Be1 Br1 I3 Na2 (space group #8), on the lattice of BeAg2I3Br
functional: r²SCAN
mean electronic relative permittivity: 2.999
long-wavelength refractive index (mean over directions): 1.732

K<sub>3</sub>MoNaO<sub>8</sub>W (space group P3m1)
functional: r²SCAN
mean electronic relative permittivity: 2.619
long-wavelength refractive index (mean over directions): 1.618
birefringence (extraordinary less ordinary index): 0.031

triclinic bismuth niobate
functional: r2SCAN+D3(BJ)-ATM
mean electronic relative permittivity: 5.738
long-wavelength refractive index (mean over directions): 2.396

KICl<sub>2</sub> (potassium dichloroiodate) (space group C2/c)
functional: r2SCAN+D4
mean electronic relative permittivity: 2.875
long-wavelength refractive index (mean over directions): 1.696